Simulation summary

DFT-HSE06 predicts that substitutional Al at the Si site near the interface between SiO2 and the polar faces of 4H-SiC (3-C, 1-O bonded site 0.6 Å into 4H-SiC from interface 1, Si face (0001) against SiO2) (remark: one site in one model; this method missed its lab check) has a 0/-1 CTL referenced to the 4H-SiC VBM of 0.28 eV, a 0/-1 transition level below the CBM of 4H-SiC of 2.86 eV, a defect level (0/-1) above EV of a-SiO2 of 2.45 eV and an energy from the 0/-1 transition level up to the amorphous SiO2 CBM of 5.02 eV.